First-principles data

- monoclinic ZrO2 (P21/c), Nb on Zr's site, net spin 1 μB at charge 0 and 2 μB at charge -1: HISS (remark: this method missed its lab check) (0/-) defect level above the top of the valence band 4.98 eV, (0/-) defect level below the bottom of the conduction band 1.15 eV
- cubic scandia, substitutional sodium impurity at the scandium site, at the 8a Wyckoff position with 6 O nearest neighbours, average distance 2.12 Å: DFT-HSE06 (remark: a charge may not be stable; the carriers may be the host's own; the host's gap may be too narrow) (2+/+) defect level above the top of the valence band 0.59 eV, (2+/+) defect level below the bottom of the conduction band 5.12 eV, (+/0) defect level above the top of the valence band 0.61 eV, (+/0) defect level below the bottom of the conduction band 5.10 eV
- reaction AlH3(N(CH3)3)* → AlH2(N(CH3)3)* + H* on Al-terminated γ-TiAl(110) precovered with 8.8 CH3 per nm², 1.37 nm² surface supercell: RPBE//rev-vdW-DF2 (remark: the surface itself rearranges; counts from the reactant's rearranged layer; the search may have missed a lower arrangement of the layer; may include a further rebuilding of the surface; the layer is metastable) E_TS relative to the gas-phase reactant 0.84 eV, E_TS(covered) − E_TS(clean), both relative to the gas phase 1.58 eV
- gallium(III) phosphide (GaP), substitutional zirconium impurity at the gallium site, M_tot = 0 μ_B at q = +1, M_tot = 1 μ_B at q = 0: DFT-r2SCAN (remark: such barriers missed their lab check, and real ones can be far lower) ΔE_b for e⁻ capture (Marcus), initial charge state +1 1.30 eV